First-principles data

We ran HISS on N on O's site with added H near the interface of amorphous SiO2 on amorphous InGaZnO4 (1.3 Å into the amorphous InGaZnO4 from interface 1) (remark: one site in one model; a metastable level in HSE06; the passivant doesn't stay bonded at the defect; its depth differs with its charge; the same calculation in HSE06 missed its lab check) and found that its transition level above valence band of amorphous InGaZnO4 (+2/+1) is 1.42 eV and its transition level above valence band of amorphous InGaZnO4 (+1/0) is 2.06 eV.